Computed values

O2 adsorbate on non-crystalline SiO2 with an areal density of 4.1 Si-CH3 groups per nm², coverage 0.69 × 10¹⁴ cm⁻², molecular state by RPBE-D3//r2SCAN+rVV10 (remark: not checked against measurements; one small patch, and a learned potential made the glass; at best metastable, as a reacted form is lower in r2SCAN+rVV10) => E_ads (negative for stable adsorption) -0.10 eV